Crystal, Symmetry, Method, Remark, Highest optical phonon frequency at Γ [cm⁻¹]
CoRu7, #187, DFT (r2SCAN), without LO-TO splitting, 267